Formula	Symmetry	Functional	Net moment [μB/atom]
CrSeS	P3m1, No. 156	DFT-LDA	0.68
Mn3Al2Si	Cmmm	HSE	1.51